Simulation summary

According to r²SCAN, Li₂SiO₃ [C2/m] has a C_V per unit volume at 298 K (r²SCAN, harmonic) of 3.52 MJ/(m³·K).
According to derived from harmonic phonons (r2SCAN, with PBEsol+U's Born charges), NiSO4 [Cmcm] has a C_V per unit volume at 298 K (r²SCAN, harmonic) of 2.5 MJ/(m³·K).